Calculated properties

- Si(100)-(2×1) slab, one OH plus one H per dimer, every OH on the same row side, after Cl substitution of 0.8 OH per square nanometre, 1.18 nm² slab cell: r2SCAN+rVV10 (remark: from a provisional projection) average Cl–Si ICOHP of added Cl bonded to 1 Si -6.73 eV, ⟨ICOBI⟩(Cl–Si), added Cl, CN_Si = 1 0.85